First-principles data

When C$_6$H$_{16}$Cl$_2$GeP$_2$ (space group C2/c) is calculated with r2SCAN+rVV10, the computed logarithmic volume derivative of the minimum direct bandgap is -0.66 eV and the bulk modulus under hydrostatic loading is 13.1 GPa.